{"compound": "amorphous oxide with a metal composition of In:Ga:Zn = 1:1:2", "system": "O atom (of those within 4 Å) whose 1s level changes most at an O vacancy (charge 0)", "method": "HSE06 on r²SCAN geometries", "remark": "such values missed their lab check; a learned potential made the glass; some sites may ionize in a larger cell; some sites aren't minima in HSE06; some sites include a lasting rearrangement of the glass", "size of the quadrupole coupling C_Q of ¹⁷O (mean over the 3 sites where it's bonded to 1 In, 1 Ga and 1 Zn) [MHz]": 5.32, "size of the quadrupole coupling C_Q of ¹⁷O (mean over the 7 sites where it's bonded to 1 In, 1 Ga and 2 Zn) [MHz]": 2.99}
{"compound": "alpha-quartz SiO2", "space_group": "P3221, trigonal", "system": "Sn_Si-H_i, net spin 1 μB at charge 0 and 0 μB at charge -1", "method": "r2SCAN meta-GGA", "remark": "it has rearranged away from the named sites; the carrier changes its orbital on the way; from an extrapolated curve; such barriers missed their lab check, and real ones can be far lower", "classical capture barrier from the configuration-coordinate curves (hole capture at charge -1) [eV]": 1.96}
{"compound": "an O vacancy with added N near the interface of Al2O3 on As-terminated In0.5Ga0.5As(001)", "system": "1.0 Å into the amorphous Al2O3 from interface 1, the upper As-terminated (001) face of In0.5Ga0.5As against Al2O3", "method": "HSE06 hybrid DFT", "remark": "one site in one model; includes a wider rearrangement of the stack; not checked against measurements", "binding energy (positive if bound) relative to a free N atom (charge 0 before and after) [eV]": 5.18, "binding energy (positive if bound) relative to a free N atom (Fermi level at the VBM of In0.5Ga0.5As) [eV]": 5.77, "binding energy (positive if bound) relative to a free N atom (Fermi level at mid-gap of In0.5Ga0.5As) [eV]": 6.03, "binding energy (positive if bound) relative to a free N atom (Fermi level at the CBM of In0.5Ga0.5As) [eV]": 6.29}
{"compound": "hydroxylated monoclinic ZrO2 (001) surface with 7.5 bridging OH/nm², after uptake of 7.5 HCl/nm²", "system": "1.07 nm² cell", "method": "r²SCAN+rVV10", "remark": "a rebuilt layer, which a real surface needn't reach", "shift of the vacuum level from the unmodified surface (against the potential deep in the slab) [eV]": 1.25}
{"compound": "near-interface V_O–S complex for HfO2/SiO2 on Si(001)", "system": "0.1 Å into the amorphous SiO2 from interface 1, the upper (001) face of Si against SiO2", "method": "HSE06 hybrid DFT", "remark": "one site in one model", "net spin moment (charge state 0) [μB]": 0.00, "length of the S atom's shortest bond, to Si (charge state 0) [Å]": 2.104, "intrinsic atomic orbital (IAO) charge of the S atom (charge state 0) [e]": -0.37}
{"compound": "gas-phase dissociation Ta(CH2SiMe3)Cl4⁻ → TaCl4 + CH2SiMe3⁻", "method": "ωB97M-V//ωB97X-D3(BJ)", "remark": "not checked against measurements", "dissociation energy at 0 K [eV]": 4.02}
{"compound": "amorphous SiO2 between W(110) electrodes with 1.8 more O per nm²", "system": "La on Si's site (3.0 Å into the amorphous SiO2 from the electrode's outer plane; nearest its centre are La at 0.0 Å, O at 2.2 Å and O at 2.4 Å) in a stack", "method": "PBEsol on r²SCAN geometries", "remark": "atoms' shifts narrowly missed their lab check; one small model of the interface; the stack has a lower, rebuilt form; includes a wider rearrangement of the stack; atoms move off their sites", "initial-state O 1s binding-energy shift caused by the defect (one atom 2.2 Å from the defect's centre) [eV]": -1.31, "initial-state O 1s binding-energy shift caused by the defect (one atom 2.4 Å from the defect's centre, the lower in value of 2 sorts there) [eV]": -0.76, "initial-state O 1s binding-energy shift caused by the defect (one atom 2.4 Å from the defect's centre, the higher in value of 2 sorts there) [eV]": -0.03, "initial-state O 1s binding-energy shift caused by the defect (one atom 2.7 Å from the defect's centre, the 3rd highest in value of 3 sorts there) [eV]": 0.26, "initial-state O 1s binding-energy shift caused by the defect (one atom 2.7 Å from the defect's centre, the 2nd highest in value of 3 sorts there) [eV]": 0.39, "initial-state O 1s binding-energy shift caused by the defect (one atom 2.7 Å from the defect's centre, the highest in value of 3 sorts there) [eV]": 0.92}
{"compound": "amorphous In-Ga-Zn oxide (In:Ga:Zn = 1:4:1)", "system": "O atom (bonded to 2 Ga and 1 Zn; 3.09 Å from the defect) at an O vacancy holding two H (charge 0; as two H on metals; the missing O was bonded to 1 In, 1 Ga and 2 Zn; nearest metals Zn at 1.9 Å, Zn at 2.0 Å, In at 2.2 Å, Ga at 2.3 Å and Ga at 3.6 Å)", "method": "r2SCAN meta-GGA", "remark": "not checked against measurements; a learned potential made the glass; includes a lasting rearrangement of the glass; with the core hole its sign may differ", "initial-state O 1s binding-energy shift (relative to its element's mean in the defect-free film) [eV]": 0.14, "initial-state O 1s binding-energy shift (relative to the same atom without the defect) [eV]": 0.04}
{"compound": "cubic Y2O3", "space_group": "Ia-3, cubic", "system": "S diffusing interstitially, path: the lowest for long-range travel, charge +2", "method": "DFT (PBEsol)", "remark": "not checked against measurements", "lowest principal value of the saddle's elastic dipole less the ground state's orientation average (positive if it expands the crystal) [eV]": -11.3, "middle principal value of the saddle's elastic dipole less the ground state's orientation average (positive if it expands the crystal) [eV]": -1.6, "highest principal value of the saddle's elastic dipole less the ground state's orientation average (positive if it expands the crystal) [eV]": 9.7}
{"compound": "dissociation of AlH(CH3)2* into AlH(CH3)* and CH3* on the Al-terminated Al3Ta(110) slab precovered by CH3O at 8.6 per nm²", "system": "1.4 nm² cell", "method": "RPBE//rev-vdW-DF2", "remark": "the surface itself rearranges; the layer rearranges into a higher form than its reference, and a lower one may exist; an adsorbed state may be short-lived; the layer has a lower arrangement that the search missed; only an estimate, as no saddle converged; the reactant is unbound in this method, so this means little", "activation barrier from the adsorbed reactant [eV]": 1.77}
{"compound": "bare, unpassivated (100) TiN", "system": "surface Ti atom (bonded to 5 N, and to W of the adsorbate; level with the adsorbate-free surface's top heavy atom) beside the adsorbed product of the step W(CO)6 → W(CO)5* + CO*, coverage 0.86 per nm²", "method": "r²SCAN on r²SCAN+rVV10 geometries", "remark": "the program warned about the relaxation's electronic state; the product may have lower forms", "Bader charge of Ti (ground state) [e]": 1.83, "Bader charge of Ti (with the core hole, counting its charge) [e]": 1.45}
{"compound": "Ge(110), with one F on each top Ge atom", "system": "etch step (*Ge)(*GeF)GeF2 + F(g) → (*Ge)GeF3 + *GeF• (F• breaking the Ge-Ge chain bond; once the site has reacted with 1 F2), 1.36 nm² cell", "method": "r²SCAN+rVV10", "remark": "not checked against measurements", "reaction energy (from the separated reactants to the product) [eV]": -3.31, "reaction energy (from the separated reactants to the product, at the best site found) [eV]": -3.38}